DFT results

r2SCAN run on HfZrO4 (space group Pc), Ga on Hf's site next to interstitial H, polar orthorhombic phase, Hf and Zr in alternate (001) planes, charge -2 (remark: such values missed their lab check, which had only other elements) finished: initial-state Zr 3d BE shift vs. pristine bulk (one atom, 2.6 Å from defect center) = -0.53 eV, initial-state Zr 3d BE shift vs. pristine bulk (one atom, 5.2 Å from defect center) = -0.48 eV